Simulation summary

silicon(IV) oxide [No. 72], uniaxial strain ∥ [100]: -3.6% by Tersoff (force field) → strain energy per atom 3.827 meV/atom, stress along the uniaxial loading direction (positive for tension) -2.293 GPa
TiMnPb [No. 194] by PBEsol (remark: doubtful; without LO-TO splitting) → highest Γ-point phonon frequency 254 1/cm
Hf₂CoN [No. 63] by PET-OMat-S (machine-learned potential) → ΔEf -1.00 eV atom⁻¹
MgCu₂SiSeTe₃ [No. 8] by HISS → theoretical smallest direct gap 2.110 eV
V₂Mn₃Al [No. 123] by PET-OMat-S (machine-learned potential) → bulk modulus B 146 GPa
ZnTi₅ [No. 187] by HSE06 → theoretical band gap Eg 0.00 eV
In₂Ga₂Sb₃As [No. 99] by r²SCAN → theoretical band gap Eg 0.00 eV
Ca₂PF [No. 59], ε_biax = +3% in the (001) plane by rVV10 → strain energy per atom 11.39 meV/atom, mean in-plane stress σ∥ (positive = tensile) 2.764 GPa
CaCdZnO3 [P21/m] by PBEsol (remark: without LO-TO splitting) → highest Γ-point phonon frequency 496 1/cm
Ta₂Pb [No. 139] by LDA → lowest Γ-point phonon frequency excluding acoustic modes (imaginary reported as negative) 121.9 1/cm
SrMo₂Si₂C [No. 123] by SCAN → DOS within ~0.2 eV of EF 0.403 states/eV per atom
LaYCu₂ [No. 123] by PBEsol (remark: doubtful) → average electron speed at the Fermi level 4.167 10⁵ m/s